Formula, Space group, Method, Computed lowest direct bandgap including spin-orbit interaction [eV]
N₈ORaSi₆, No. 44, r2SCAN, 5.13
C₆H₆CuIN₂O, No. 14, r2SCAN+rVV10, 0.91
C₁₆H₈O₈Th, No. 15, r2SCAN+rVV10, 3.15
Sb2AsP, Cm, r2SCAN+rVV10, 0.36
CdNaS₃Sb, No. 15, r2SCAN, 2.11
Ba3SnP4, Pnma, r2SCAN+rVV10, 0.88
CsO₃Pa, No. 221, r2SCAN, 2.88
Br₈In₃K₃Sn, No. 166, r2SCAN+rVV10, 2.81
Br₂ILi₂Na, No. 36, r2SCAN+rVV10, 4.61
Ac₂CN₂Se₂, No. 12, r2SCAN, 3.33
CaSn4Te5, Immm, r2SCAN+rVV10, 0.25
Ca₂Cl₅Cs₃I₂, No. 139, r2SCAN+rVV10, 4.65
AcBiCaTe, No. 160, r2SCAN+rVV10, 0.81
BiBr₅CuK, No. 15, r2SCAN+rVV10, 0.99
AlAuTe₂, No. 9, r2SCAN+rVV10, 1.05
AgF₆SrTl, No. 102, r2SCAN, 1.46
ordered Sn₀.₅Ge₀.₅Cl₂, No. 12, r2SCAN+rVV10, 2.77
CsRbS₂SnTe, No. 12, r2SCAN+rVV10, 2.10
Lu₂Te₃, No. 70, r2SCAN+rVV10, 0.46
F₅Sb, No. 15, r2SCAN+rVV10, 4.83
TlCeAlSe4, P21/m, r2SCAN+rVV10, 0.17
AgHI, No. 12, r2SCAN+rVV10, 2.29
I₃Ir, No. 148, r2SCAN+rVV10, 1.47
BrNbO₈Pb₂Se₂, No. 4, r2SCAN, 2.77
CsF₆HgIr, No. 149, r2SCAN, 0.93
RbBiP2S6, P21, r2SCAN+rVV10, 2.00
Al₃S₅Tl, No. 12, r2SCAN, 2.73
SrLa2PtO6, P21/c, r2SCAN, 2.53
Br₆CaHg₂, No. 15, r2SCAN+rVV10, 2.09
Cl₃NaPb, No. 63, r2SCAN+rVV10, 3.30
Co₂Ge₂TaV, No. 6, r2SCAN, 1.11
CaITeTl, No. 160, r2SCAN+rVV10, 2.47